Computed values

We ran rev-vdW-DF2 with HSE06 band edges on substitutional Sn in Si (chemical potentials referenced to the elemental phases) (remark: not checked against measurements) and found that its energy of defect formation with the Fermi level at the gap centre is 0.70 eV and its defect charge state q (E_F at midgap) is 0.00 e.

When a F substitutional on N in h-BN (chemical potentials referenced to the elemental phases) is calculated with r2SCAN+rVV10 with HSE06 band edges (remark: not checked against measurements), the energy of defect formation with the Fermi level at the gap centre is 3.16 eV and the defect charge state q (E_F at midgap) is 0.00 e.

We ran rev-vdW-DF2 with HSE06 band edges on a Cl substitutional on N in GaN (chemical potentials referenced to the elemental phases) (remark: not converged with the cell's size; not checked against measurements) and found that its energy of defect formation with the Fermi level at the gap centre is 1.42 eV and its defect charge state q (E_F at midgap) is 2 e.

When a vanadium substitutional on Ge in GeSi3 [P-4m2] (atomically ordered alloy, each species in equilibrium with its pure elemental phase) is calculated with HSE06 hybrid DFT (remark: a hybrid suits this metal reservoir poorly; not checked against measurements), the energy of defect formation with the Fermi level at the gap centre is 1.97 eV, the defect charge state q (E_F at midgap) is -1 e, the formation energy in the 0 charge state with the Fermi level at the valence band maximum is 2.33 eV and the formation energy in the -1 charge state with the Fermi level at the valence band maximum is 2.43 eV.

When Zn at an interstitial site in ceria (CeO2) (chemical potentials referenced to the elemental phases) is calculated with r2SCAN with HSE06 band edges (remark: a lower state may be missing; not checked against measurements), the energy of defect formation with the Fermi level at the gap centre is 0.54 eV and the defect charge state q (E_F at midgap) is 2 e.

When a Sr substitutional on Ga in GaInO4Zn [R3m] (chemical potentials referenced to the elemental phases) is calculated with r2SCAN with HSE06 band edges (remark: not converged with the cell's size; not checked against measurements), the energy of defect formation with the Fermi level at the gap centre is 1.25 eV and the defect charge state q (E_F at midgap) is -1 e.

When Sb on Ba's site in tetragonal BaTiO3 [P4mm] (with the pure elements as reservoirs) is calculated with r2SCAN with HSE06 band edges (remark: the perfect host is probably unstable at 0 K; not checked against measurements), the energy of defect formation with the Fermi level at the gap centre is 3.94 eV and the defect charge state q (E_F at midgap) is 1 e.

When Ni at an interstitial site in rutile O2Sn (chemical potentials referenced to the elemental phases) is calculated with r2SCAN with HSE06 band edges (remark: a lower state may be missing; not checked against measurements), the energy of defect formation with the Fermi level at the gap centre is -0.58 eV and the defect charge state q (E_F at midgap) is 2 e.